Simulation summary

| Formula | Symmetry | Theory | Remark | Mixing energy relative to W4S5Te3 and Nb4S5Te3 in the Cm structure [meV per atom] |
|---|---|---|---|---|
| Nb2W2S5Te3 | Cm | PET-OMat-S (machine-learned potential) | doubtful: it includes the strain energy of another functional's geometry | -7.427 |